First-principles data

## Ti5VCo4 (P4/mmm)
r²SCAN results
EFG V_zz (V): 3.30 ×10²¹ V/m²
electric field gradient asymmetry η at the vanadium nucleus: 0.00
magnitude of e²qQ/h at the V site: 4.15 MHz
highest V NQR frequency: 0.889 MHz

## Ag(C6H6N4)(PF6) (P-1)
r2SCAN+rVV10 results
EFG V_zz (Ag): -25.0 ×10²¹ V/m²
electric field gradient asymmetry η at the silver nucleus: 0.18
EFG V_zz (P): 0.45 ×10²¹ V/m²
electric field gradient asymmetry η at the phosphorus nucleus: 0.75